Calculated properties

formula & space group & system & functional & remark & result \\
\hline
tetragonal AgCuZnGeTe$_4$ & #82 & -0.75% biaxial strain in the (001) plane & HSE & - & energy relative to the unstrained cell 0.636 meV/atom; mean in-plane stress, positive in tension -0.462 GPa \\
Ge5C & P21 & +4.5% uniaxial strain along [010] & HSE & doubtful & energy relative to the unstrained cell 6.734 meV/atom \\
tetragonal InGa$_2$P$_3$ & #119 & +2.4% biaxial strain in the (001) plane & PET-OMat-S (machine-learned potential) & - & energy relative to the unstrained cell 8.304 meV/atom; mean in-plane stress, positive in tension 2.425 GPa \\
tetragonal Zn$_2$GeTe$_4$ & #121 & +1.5% uniaxial strain along [100] & GGA-PBEsol & - & energy relative to the unstrained cell 0.670 meV/atom; uniaxial stress, positive in tension 0.485 GPa \\
rhombohedral PdSnF$_6$ & #148 & -0.75% biaxial strain in the (0001) plane & PET-MAD-S 1.6 (machine-learned potential) & - & energy relative to the unstrained cell 0.115 meV/atom; mean in-plane stress, positive in tension -0.188 GPa \\
orthorhombic CsBrF$_2$ & #58 & +1% biaxial strain in the (010) plane & SevenNet-0 (machine-learned potential) & doubtful: it relaxed to a cell whose proportions differ from the given one's by over 8% & energy relative to the unstrained cell 0.347 meV/atom; mean in-plane stress, positive in tension 0.185 GPa \\
L12 VPd$_3$ & - & +2.25% uniaxial strain along [111] & PET-OMat-S (machine-learned potential) & not the ground state & energy relative to the unstrained cell 6.101 meV/atom; uniaxial stress, positive in tension 5.749 GPa \\
orthorhombic BaCu$_2$HfS$_4$ & #23 & +2.4% uniaxial strain along [100], other dimensions held & AM05 & - & energy relative to the unstrained cell 3.408 meV/atom; uniaxial stress, positive in tension 1.947 GPa \\
hexagonal SrTe & #194 & -1.2% uniaxial strain along [11-20] & PET-MAD-S 1.6 (machine-learned potential) & - & energy relative to the unstrained cell 0.752 meV/atom; uniaxial stress, positive in tension -0.524 GPa \\
fluorite-type PtAl2 & Fm-3m & -2.4% uniaxial strain along [111] & MEAM (force field) & - & energy relative to the unstrained cell 8.024 meV/atom; uniaxial stress, positive in tension -6.282 GPa \\
anatase TiO2 & I41/amd & +1.5% uniaxial strain along [100], other dimensions held & GFN1-xTB (tight binding) & - & energy relative to the unstrained cell 1.395 meV/atom; uniaxial stress, positive in tension 2.821 GPa \\
tetragonal YSc$_2$InN$_4$ & #119 & -2.4% biaxial strain in the (001) plane & GGA-PBEsol & - & energy relative to the unstrained cell 18.53 meV/atom; mean in-plane stress, positive in tension -10.39 GPa \\
tetragonal Zn$_3$WN$_4$ & #121 & -2% biaxial strain in the (100) plane & GGA-PBEsol & - & energy relative to the unstrained cell 6.733 meV/atom; mean in-plane stress, positive in tension -4.009 GPa \\
cubic W & #223 & -2.4% biaxial strain in the (110) plane & GFN1-xTB (tight binding) & - & energy relative to the unstrained cell 26.44 meV/atom; mean in-plane stress, positive in tension -10.18 GPa \\
CsPb2F5 & I4/mmm & +1.6% uniaxial strain along [100], other dimensions held & WC & - & energy relative to the unstrained cell 1.391 meV/atom; uniaxial stress, positive in tension 1.469 GPa \\
Ba2BeN2 & I4/mmm & +0.75% uniaxial strain along [100] & GGA-PBEsol & - & energy relative to the unstrained cell 0.262 meV/atom; uniaxial stress, positive in tension 0.640 GPa \\